DFT results

With r²SCAN+rVV10, we obtain for a substitutional In impurity at the vanadium site in orthorhombic niobium vanadium oxide NbVO₅ (Pnma) (1 in 4) (remark: doubtful: the moment doesn't fit the electron count, so bands are partly filled on this k-mesh) a M_tot per cell of 1.5 Bohr magnetons and a max. atomic spin moment ms of 0.551 Bohr magnetons.
With optB86b-vdW, we obtain for a neutral Mg antisite on the Y site (6-fold site) in orthorhombic magnesium yttrium oxide MgY₂O₄ (Imma) (28-atom cell) (remark: doubtful: the moment doesn't fit the electron count, so bands are partly filled on this k-mesh) a M_tot per cell of 0.805 Bohr magnetons and a max. atomic spin moment ms of 0.080 Bohr magnetons.
Calculations on a substitutional Al impurity at the Cd site in tetragonal cesium cadmium bromide Cs₃CdBr₅ (I4/mcm) (1 in 4) with r²SCAN yield a M_tot per cell of 1 Bohr magnetons and a max. atomic spin moment ms of 0.350 Bohr magnetons.
Calculations on a substitutional Sb impurity at the S site (site 5 of 5) in trigonal Mg₃Zn₅S₅Te₃ (P3m1) (1 in 15) with r²SCAN+D3(BJ)-ATM (remark: doubtful: the moment doesn't fit the electron count, so bands are partly filled on this k-mesh) yield a M_tot per cell of 0.750 Bohr magnetons and a max. atomic spin moment ms of 0.186 Bohr magnetons.
Calculations on a substitutional Al impurity at the Cu site in CuMoO₄-III (1 in 4) with PBEsol+U (remark: not the ground state) yield a M_tot per cell of 2 Bohr magnetons and a max. atomic spin moment ms of 0.569 Bohr magnetons.
Calculations on Co substituting for Ni in YNi4In (F-43m) (1 in 16) with HSE (remark: doubtful) yield a M_tot per cell of 10.15 Bohr magnetons.
With r²SCAN+D3(BJ), we obtain for a neutral P antisite on the In site (next to 2 P and 2 Sb) in orthorhombic In₅AlP₄Sb₂ (Pmm2) (24-atom cell) a M_tot per cell of 0.000 Bohr magnetons and a max. atomic spin moment ms of 0.000 Bohr magnetons.
Calculations on a substitutional Mg impurity at the Sc site (site 2 of 2) in rhombohedral scandium lead zirconium oxide Sc₂PbZrO₆ (R3) (1 in 8) with HSE (remark: doubtful) yield a M_tot per cell of 0.000 Bohr magnetons and a max. atomic spin moment ms of 0.000 Bohr magnetons.
Calculations on a substitutional Cr impurity at the Ti site (site 2 of 2) in γ-Ti₃O₅ (1 in 12) with r²SCAN yield a M_tot per cell of 0.028 Bohr magnetons and a max. atomic spin moment ms of 2.471 Bohr magnetons.
With GGA-PBEsol, we obtain for a substitutional Te impurity at the Cu site in chalcopyrite CuAlS₂ (1 in 8) (remark: doubtful) a M_tot per cell of 0.333 Bohr magnetons and a max. atomic spin moment ms of 0.076 Bohr magnetons.
Calculations on Sr substituting for K in K4AuCuAs2 (C2/m) (1 in 16) with GGA-PBEsol (remark: doubtful) yield a M_tot per cell of 0.242 Bohr magnetons and a max. atomic spin moment ms of 0.015 Bohr magnetons.
With GGA-PBEsol, we obtain for a neutral Sc self-interstitial in tetragonal ScMnAsO (P4/nmm) (32-atom cell) (remark: doubtful) a M_tot per cell of 10.6 Bohr magnetons.